{"formula": "Σ43 (335)[1-10] symmetric tilt grain boundary in bcc Mo", "xc": "DFT (r2SCAN)", "remark": "not checked against measurements", "work of separation into two free surfaces [J/m²]": 4.82}
{"formula": "Σ3 [11̄0] (772̄)/(1 1 10) asymmetrical tilt grain boundary in bcc tungsten", "xc": "DFT (r2SCAN)", "remark": "not checked against measurements", "work of separation into two free surfaces [J/m²]": 6.03}
{"formula": "FCC Rh symmetric tilt grain boundary (Σ29, tilt axis [001], plane (520))", "xc": "DFT (r2SCAN)", "remark": "not checked against measurements", "work of separation into two free surfaces [J/m²]": 3.98}
{"formula": "Σ15 (5-12)[11-2] symmetric tilt grain boundary in fcc Cu", "xc": "RPBE", "remark": "not checked against measurements", "work of separation into two free surfaces [J/m²]": 1.98}